Simulation summary

At the HSE06 on r2SCAN geometries level, an O atom (bonded to 1 In and 3 Zn; 3.82 Å from the defect) at interstitial H (charge -1; as H on metal; nearest metals Ga at 1.6 Å, Zn at 2.4 Å, Zn at 2.4 Å, Zn at 2.8 Å and In at 3.0 Å) in low-density a-InGaZnO4 (ρ = 5.24 g/cm³) (remark: such values missed their lab check; a learned potential made the glass; usually not the lowest form at this charge) shows a C_Q (e²qQ/h) of ¹⁷O of 1.41 MHz.